LiMg4AlP4 (P3m1, #156); r2SCAN; formation energy from the elements -0.74 eV per atom
NaBr2Cl (P4/mmm, #123); r²SCAN+rVV10; highest Γ-point phonon frequency without LO–TO splitting 282 1/cm; wavenumber of the most intense Raman band in the 150–450 cm⁻¹ region 282 1/cm; absolute Raman efficiency of the dominant line in the 150–450 cm⁻¹ window 13233.5 10⁻⁹ per cm and steradian; total Raman dS/dΩ (non-LO modes, 150–450 cm⁻¹) 13233.5 10⁻⁹ per cm and steradian; area of the most intense Raman band in the 150–450 cm⁻¹ range as a percentage of the full-spectrum area 99 %
Ba4Al4Si4H3 (P3m1, #156); r2SCAN; density 3.80 g/cm^3; E_coh 3.73 eV per atom; density of states at the Fermi level 0.05 per eV per atom
Li2WON2 (Cc, #9); a learned potential, on a structure that the potential relaxed and DFT didn't; volume after relaxation with a machine-learning interatomic potential instead of DFT 11.95 A^3/atom; ΔEf with both energy and relaxation from an ML potential instead of DFT -1.162 eV per atom; energy relative to competing phases from a machine-learning potential, on a geometry optimized with the potential but not with DFT 106 meV per atom
CuAlP4 (P43, #78); r2SCAN (remark: without LO-TO splitting); ω_max(Γ) 483 1/cm
KAsS2 (P21/c, #14), no spin; r²SCAN+rVV10; formation energy from the elements -0.76 eV per atom
IrIn3 (P42/mnm, #136); r2SCAN; √⟨v_F²⟩ 4.46 10⁵ m/s
AgHg2SbF6 (R-3); r²SCAN+rVV10; formation energy from the elements -1.82 eV per atom
BaCa2Bi2 (Pnma, #62); r²SCAN+rVV10; formation energy from the elements -1.06 eV per atom
TlAsO4 (I-4, #82); r2SCAN; cell volume per atom 17.3 A^3/atom
Sc2CF2 (P-3m1); r2SCAN; magnetic moment per atom 0.00 μB/atom
Ti5Rh9 (P-1, #2); r2SCAN; magnetic moment per atom 0.00 μB/atom
CaLaCo4B4 (P4/mmm, #123); r²SCAN+rVV10; cell volume per atom 12.6 A^3/atom
Pd2OCl2 (I41/amd, #141); r²SCAN+rVV10; magnetic moment per atom 0.00 μB/atom
CsCON (R-3c); HSE06; computed Eg (direct) 5.63 eV
AlTaO4 (P2/c, #13); r2SCAN; average electron effective mass 1.34 m₀
SbOBr (C2/m, #12); r²SCAN+D4; density 5.00 g/cm^3
cubic perovskite SrSiO3; r2SCAN; density 5.55 g/cm^3; energy above the lowest-energy combination of other phases 278 meV per atom; E_coh 5.99 eV per atom; vs expt.: SrSiO3 (monoclinic, C2/c): density 3.65 g/cm³
TeO2 (P21/c, #14); r²SCAN+D4; static dielectric constant ε0 25.8; vs expt.: TeO2 (P41212): static permittivity 23.4 (single crystal, 298 K)
CuAlO2 (R-3m); r2SCAN; density 5.51 g/cm^3; energy above the lowest-energy combination of other phases 282 meV per atom; E_coh 5.30 eV per atom; vs expt.: density 5.104 g/cm³ (rhombohedral, X-ray)
BaAuSi (Immm, #71); r2SCAN; magnetic moment per atom 0.00 μB/atom
Ca2(CN2)F2 (C2/m); HSE06; cell volume per atom 16.3 A^3/atom
SrInGaO4 (I-4, #82); HSE06; computed bandgap 3.78 eV
Ir4PtBe7 (P4/mmm); r²SCAN+rVV10; magnetic moment per atom 0.00 μB/atom
Cs2KInCl6 (Fm-3m, #225); the Bethe-Salpeter equation (on r²SCAN's bands); total oscillator strength f_tot of the first bright exciton 1.63 per nm³; singlet–triplet energy gap ΔEST 210.4 meV; oscillator strength f of the lowest-energy bright exciton, maximized over light polarization 1.6 per nm³; BSE binding energy of the lowest singlet exciton 1.503 eV; energy offset ΔE of the lowest optically bright exciton from the lowest singlet state 430 meV; energy difference ΔE between the first non-dark singlet state and the lowest singlet state 430 meV
Cu4TiTe4 (I-42m, #121); r2SCAN; magnetic moment per atom 0.00 μB/atom
SrVO3F (Pnma, #62); r2SCAN; cell volume per atom 13.5 A^3/atom
BaLuBiS4 (Pnma, #62); PBEsol; electronic contribution to the dielectric constant 8.28; wavenumber of the lowest optical phonon at the Γ point 37 1/cm; ω_max(Γ) with LO–TO splitting 316 1/cm; mean wavenumber of the polar vibrational modes 128 1/cm
GaSbO3 (Pc); r2SCAN; density 5.51 g/cm^3; energy above the lowest-energy combination of other phases 60 meV per atom; E_coh 4.47 eV per atom
RbInTe2 (I4/mcm, #140), carriers: electrons; PBEsol, with HSE06's band energies; mobility of electrons along the most favourable axis, calculated with full matrix elements 160 cm²/(V s); electron mobility perpendicular to the c axis in a tetragonal, trigonal or hexagonal crystal 130 cm²/(V s); c-axis electron mobility 160 cm²/(V s); electron weighted mobility μw (mobility × DOS mass^(3/2)) 23 cm²/(V s); electron transport relaxation time τe 25 fs; abs(S) at ne = 10¹⁸ cm⁻³ (same model) 330 μV K⁻¹
CaLaO(BO3) (Pnma, #62); HSE06, on the structure from r²SCAN, of the electrons alone, at long wavelengths; HSE06 birefringence 0.027; index of refraction calculated with HSE06 1.738
Rb3VO(CO3)(O2)2 (Cm, #8); HSE06; computed Eg (direct) 4.23 eV